Calculated properties

r²SCAN gives Ca4SiP4 [P-43n] an energy offset between the first and second valence bands of 0.00 eV. r²SCAN gives SnIrTe [P21] an energy offset between the first and second valence bands of 0.15 eV. r2SCAN+rVV10 predicts that Cd2PdBr8 [C2/m] has an energy offset between the first and second valence bands of 0.00 eV. r2SCAN+rVV10 gives ZrF4·3H2O [P21/c] an energy offset between the first and second valence bands of 0.00 eV. r²SCAN predicts that NaTlMgF6 [P42nm] has an energy offset between the first and second valence bands of 0.00 eV. r²SCAN gives sodium permanganate (NaMnO4) [P21/c] an energy offset between the first and second valence bands of 0.00 eV. r2SCAN+rVV10 predicts that PbS [P63/m] has an energy offset between the first and second valence bands of 0.00 eV. r2SCAN+rVV10 gives C5H6N2 [P212121] an energy offset between the first and second valence bands of 0.00 eV. r²SCAN gives KTl3Cr2O8 [P-3m1] an energy offset between the first and second valence bands of 0.48 eV. r2SCAN+U gives orthorhombic samarium cobalt oxide an energy offset between the first and second valence bands of 0.00 eV. r2SCAN+rVV10 gives C16H13BrFN3O2S [P-1] an energy offset between the first and second valence bands of 0.01 eV. r²SCAN gives BaAg2SnS4 [I222] an energy offset between the first and second valence bands of 1.69 eV.